[PBEsol] Cu2Ni (Immm): V/N = 10.9 A^3/atom
[MACE-MPA-0 (machine-learned potential)] AlScYN3 (C2/m), neutral interstitial O, relative to the pure elements, supercell of 36 atoms: formation enthalpy = 0.42 eV